Simulation summary

gas-phase ligand exchange SiH2I2 + Si(CH3)3[N(CH3)2] ⟶ SiHI2N(CH3)2 + SiH(CH3)3 | ωB97X-D3(BJ) | Si–H bond distance (reacting bond, first reactant): 1.48 Å | Mayer bond order of the first reactant's reacting silicon–hydrogen bond: 0.94 | q(Si) (Hirshfeld, reactant 1): 0.24 e | R_Si–N (reacting bond in reactant 2): 1.74 Å | Mayer bond order of the second reactant's reacting silicon–nitrogen bond: 1.07 | q(Si) (Hirshfeld, second reactant): 0.41 e
intermediate in the aqueous oxidation of the Si-H bond of SiH(GeH3)2-H (a cluster model of SiGe) by H2O2 with F⁻, 3 further explicit waters, etchant at 1 mol/L, its parts already together, multistep oxidation; at this point: adduct | B3LYP-D4/C-PCM | Si-H bond distance (bond to the leaving group): 1.490 Å | silicon–oxygen distance in the new bond: 1.915 Å | angle θ between the newly formed bond and the bond to the leaving group (LG): 90 deg
first intermediate in the aqueous oxidation of the Si-H bond of Si(SiH3)(SnH3)(OH)-H (a cluster model of SiGeSn) by peracetic acid, 3 further explicit waters, etchant at 1 mol/L, multistep oxidation; at this point: adduct | B3LYP-D4/C-PCM | Si-H bond distance (bond to the leaving group): 1.483 Å
intermediate in the aqueous cleavage of the Si-H bond of Si(CH3)3-H (a cluster model of hydrogen-rich SiC or SiCO) by water, 3 further explicit waters, in pure water, direct path with no adduct; at this point: with the bond broken and a new group on the center | B3LYP-D4/C-PCM | Si-H bond distance (bond to the leaving group): 4.351 Å | silicon–oxygen distance in the new bond: 1.757 Å | angle θ between the newly formed bond and the bond to the leaving group (LG): 78 deg
RuCl2(CO)2···SiH2Cl2 precursor complex on the gas-phase oxidative-addition pathway to RuH(SiHCl2)Cl2(CO)2, spin singlet | ωB97X-D3(BJ) | length of the Si–H bond that is cleaved in the reaction: 1.46 Å | Mayer bond order of the reaction's scissile Si–H bond: 0.95 | separation of the ruthenium and silicon atoms between which the reaction forms a bond: 3.64 Å | ruthenium-silicon bond order from Mayer analysis for the bond that the reaction forms: 0.00 | separation of the ruthenium and hydrogen atoms between which the reaction forms a bond: 3.72 Å | ruthenium-hydrogen bond order from Mayer analysis for the bond that the reaction forms: 0.00
transition state of the gas-phase protolysis SiH(CH3)3 + CH3C(O)OH → Si(CH3)3(OC(CH3)(O)) + H2, along the singlet reaction coordinate | ωB97X-D3(BJ) | breaking silicon–hydrogen bond distance: 1.74 Å | breaking-bond Si-H MBO: 0.44 | breaking hydrogen–oxygen bond distance: 1.31 Å | breaking-bond H-O MBO: 0.34 | d(Si–O) of the forming bond: 1.95 Å | Si–O Mayer bond order (forming bond): 0.65
first intermediate in the aqueous oxidation of the Si-H bond of SiH(NH2)2-H (a cluster model of hydrogen-rich nitride or polysilazane) by H2O2, 3 further explicit waters, etchant at 1 mol/L, multistep oxidation; at this point: adduct | B3LYP-D4/C-PCM | Si-H bond distance (bond to the leaving group): 1.475 Å | silicon–oxygen distance in the new bond: 1.978 Å | angle θ between the newly formed bond and the bond to the leaving group (LG): 88 deg
the gas-phase silylation SiH2I2 + SiHCl3 → SiHI2SiCl3 + H2 | ωB97X-D3(BJ) | Si–H bond distance (reacting bond, first reactant): 1.48 Å | Mayer bond order of the first reactant's reacting silicon–hydrogen bond: 0.94 | q(Si) (Hirshfeld, reactant 1): 0.24 e | R_H–Si (reacting bond in reactant 2): 1.47 Å | Mayer bond order of the second reactant's reacting hydrogen–silicon bond: 0.94